We ran optB88-vdW//rev-vdW-DF2 on Al(dmap)(CH3)2 adsorbed on Al/Ni-terminated NiAl(110) (dmap: 1-dimethylamino-2-propoxide) (remark: the same calculation in rev-vdW-DF2 missed its lab check on binding energies) and found that its harmonic free energy of adsorption at 10 Pa (200 °C) is -0.13 eV, its harmonic free energy of adsorption at 10 Pa (300 °C) is 0.16 eV and its harmonic free energy of adsorption at 10 Pa (400 °C) is 0.44 eV.
When the MoCl3 adsorbate on Mo(111) is calculated with optB88-vdW//rev-vdW-DF2 (remark: the same calculation in rev-vdW-DF2 missed its lab check on binding energies; some starts fell apart, so it may be short-lived), the harmonic free energy of adsorption at 10 Pa (200 °C) is -5.61 eV, the harmonic free energy of adsorption at 10 Pa (300 °C) is -5.33 eV and the harmonic free energy of adsorption at 10 Pa (400 °C) is -5.04 eV.
When the AlHCl2 adsorbate on Ni(111) is calculated with r2SCAN+rVV10//rev-vdW-DF2 (remark: the same calculation in rev-vdW-DF2 missed its lab check on binding energies; some starts fell apart, so it may be short-lived), the harmonic free energy of adsorption at 10 Pa (200 °C) is -0.89 eV, the harmonic free energy of adsorption at 10 Pa (300 °C) is -0.64 eV and the harmonic free energy of adsorption at 10 Pa (400 °C) is -0.40 eV.
When CH3N(CH3)CH2CH2NCH2 adsorbed on Si-terminated CoSi2(111) is calculated with optB88-vdW//rev-vdW-DF2 (remark: the same calculation in rev-vdW-DF2 missed its lab check on binding energies), the harmonic free energy of adsorption at 10 Pa (200 °C) is -0.37 eV, the harmonic free energy of adsorption at 10 Pa (300 °C) is -0.04 eV and the harmonic free energy of adsorption at 10 Pa (400 °C) is 0.29 eV.